{"compound": "Ba3Sc2O7 (barium scandium oxide)", "space_group": "I4/mmm", "method": "PBEsol", "lowest Γ-point phonon frequency excluding acoustic modes (imaginary reported as negative) [cm^-1]": 65.63}